First-principles data

DFT-r2SCAN gives TaNb5Ir2 [P-4m2] an electric field gradient V_zz at Ir of -2.05 ×10²¹ V/m² and an EFG asymmetry parameter η at the Ir site of 0.49. r2SCAN+rVV10 gives AuSbS2 [R-3m] an electric field gradient V_zz at Au of -46.0 ×10²¹ V/m², an EFG asymmetry parameter η at the Au site of 0.00, an Au quadrupolar coupling constant C_Q (absolute value) of 608 MHz and a highest NQR transition frequency for Au of 304 MHz. DFT-r2SCAN predicts that AuIn2Ga2 [P4/mbm] has an electric field gradient V_zz at Au of 21.9 ×10²¹ V/m², an EFG asymmetry parameter η at the Au site of 0.00, an Au quadrupolar coupling constant C_Q (absolute value) of 289 MHz and a highest NQR transition frequency for Au of 145 MHz. DFT-r2SCAN predicts that SrLaAu [Cmcm] has an electric field gradient V_zz at Au of -15.3 ×10²¹ V/m², an EFG asymmetry parameter η at the Au site of 0.42, an Au quadrupolar coupling constant C_Q (absolute value) of 203 MHz and a highest NQR transition frequency for Au of 104 MHz. DFT-r2SCAN predicts that Mg3Pt4B3 [I-43d] has an electric field gradient V_zz at Pt of 23.4 ×10²¹ V/m² and an EFG asymmetry parameter η at the Pt site of 0.00. DFT-r2SCAN gives GdPdPtIn [P6_3mc] an electric field gradient V_zz at Pt of -4.15 ×10²¹ V/m² and an EFG asymmetry parameter η at the Pt site of 0.00. r2SCAN+rVV10 gives Ba12CuAu5 [C2/m] an electric field gradient V_zz at Cu of 0.26 ×10²¹ V/m², an EFG asymmetry parameter η at the Cu site of 0.19, a Cu quadrupolar coupling constant C_Q (absolute value) of 1.36 MHz and a highest NQR transition frequency for Cu of 0.683 MHz. r2SCAN+rVV10 predicts that Hg2UF6 [P-31m] has an electric field gradient V_zz at Hg of 2.04 ×10²¹ V/m², an EFG asymmetry parameter η at the Hg site of 0.00, a Hg quadrupolar coupling constant C_Q (absolute value) of 19.1 MHz and a highest NQR transition frequency for Hg of 9.56 MHz. DFT-r2SCAN predicts that FeNi4Pt [Cmmm] has an electric field gradient V_zz at Pt of -0.67 ×10²¹ V/m² and an EFG asymmetry parameter η at the Pt site of 0.33. DFT-r2SCAN predicts that Ba5Mg4Au4 [I4/m] has an electric field gradient V_zz at Au of 16.3 ×10²¹ V/m² and an EFG asymmetry parameter η at the Au site of 0.43. r2SCAN+rVV10 gives KAu2UI8 [P-1] an electric field gradient V_zz at Au of -27.2 ×10²¹ V/m² and an EFG asymmetry parameter η at the Au site of 0.69. DFT-r2SCAN predicts that Y3Pt2Zn [P4/mmm] has an electric field gradient V_zz at Pt of -6.40 ×10²¹ V/m² and an EFG asymmetry parameter η at the Pt site of 0.00.